Simulation summary

Within PBEsol+DMFT, MnGe (P6/mmm) is found to have a largest long-lived d-shell local moment in the paramagnetic state of 1.811 Bohr magnetons and a largest instantaneous d-shell magnetic moment of 2.543 Bohr magnetons.
The (110) surface of VW3Cr4 (P4/mmm) (4.2 Å film) was studied in r²SCAN+rVV10, where its surface energy equals 3.71 J/m2.
Within PET-OMat-S (machine-learned potential), a neutral yttrium-on-magnesium antisite defect in YMg3 (Pm-3m) (supercell of 32 atoms, under yttrium-rich conditions) is found to have a formation energy of 0.23 eV.
A neutral vacant scandium site in Rh9TaSc2 (P4/mmm) (cell size N_atoms = 48) was studied in r²SCAN+SOC, where its DOS near E_F (about ±0.4 eV) equals 0.859 states/eV per atom.
AlMn3B4 (Pmmm) was studied in DFT-PBEsol, where its a-axis length equals 2.797 Å, its unit-cell edge length b equals 2.915 Å and its c equals 8.100 Å.
Hf3N (R-3c) was studied in HSE12s, where its calculated band gap equals 0.00 eV.
CoAgAl (I4mm) was studied in HSE03, where its DOS near E_F (about ±0.2 eV) equals 0.317 states/eV per atom and its Fermi velocity averaged over the Fermi surface equals 6.756 10⁵ m/s.
Within SevenNet-0+D3(BJ) (machine-learned potential), Sn7MgO8 (Amm2) is found to have a bulk modulus B of 26 GPa.